{"formula": "MnTiO3", "sg": "R3c", "experiment": "MnTiO3 (pyrophanite, R-3): refractive index = 2.481 (at 589 nm, in the basal plane), refractive index = 2.21 (single crystal, at 589 nm, along c, relative to air)", "xc": "r²SCAN+U shifted to the HSE06 gap", "real part of the refractive index at 589 nm with the electric field perpendicular to c": 2.44, "index of refraction along c at a wavelength of 589 nm": 2.28}